Calculated properties

Q: What does GGA-PBEsol give for Ca4F4SSe (C2/m, No. 12)?
A: The static relative permittivity is 9.8.

Q: What does HSE give for Ag2HgCl2Br2 (C2) (+3.38% shear strain between [001] and [010])?
A: The calculated VBM–CBM gap is 2.55 eV.

Task: estimate the SevenNet-l3i5 (machine-learned potential) result for AsBaBiOSr3 (I4mm, No. 107).
Answer: elastic stiffness c44 16.03 GPa, ω_max(Γ) of the simulation cell 294.6 cm-1, enthalpy of mixing ΔH_mix from the I4mm end members Sr4AsBiO and Ba4AsBiO -9.163 meV per atom, Voigt-Reuss-Hill Poisson ratio ν_VRH 0.285, longitudinal sound speed in the polycrystalline material 3.399 km s⁻¹ and transverse wave speed cT in a polycrystalline solid 1.863 km s⁻¹

Task: estimate the GGA-PBEsol result for CdSe4TeZn4 (Imm2, No. 44) (remark: doubtful).
Answer: static relative permittivity 11.1